Computed values

At the r²SCAN level, BaFe6Co6B6 in R-3m shows a ΔHf of -0.13 eV per atom.
At the r²SCAN level, hafnium pyroarsenate (HfAs₂O₇) in P2₁, no. 4 shows a shear modulus of 28 GPa and a Young's modulus of elasticity of 69 GPa.
At the r²SCAN+rVV10 level, MgCdZn₂Te₄ in I4̄2m, no. 121 shows a shear modulus of 18 GPa and a Young's modulus of elasticity of 47 GPa.
At the r²SCAN level, KTlIn2Ta3WO12 in P-1 shows a shear modulus of 94 GPa and a Young's modulus of elasticity of 231 GPa.